DFT results

| Crystal | Space group | Functional | ΔE(VB1–VB2) [eV] |
|---|---|---|---|
| tetragonal CsRbGeCl<sub>4</sub> | #107 | r²SCAN+rVV10 | 2.31 |
| phoenicochroite (Pb<sub>2</sub>CrO<sub>5</sub>) | - | r2SCAN meta-GGA | 0.25 |
| tetragonal SrCa<sub>2</sub>AsN | #123 | r2SCAN meta-GGA | 0.12 |
| monoclinic KScF<sub>4</sub> | #12 | r2SCAN meta-GGA | 0.00 |
| monoclinic Sr<sub>2</sub>AcPaP<sub>4</sub> | #10 | r²SCAN+rVV10 | 0.24 |
| cubic Rb<sub>2</sub>LiInBr<sub>6</sub> | #225 | r²SCAN+rVV10 | 0.00 |
| monoclinic LiTlNd<sub>2</sub>Mo<sub>4</sub>O<sub>16</sub> | #15 | r2SCAN meta-GGA | 0.00 |
| Na2RaP2 | I4/mmm | r²SCAN+rVV10 | 0.57 |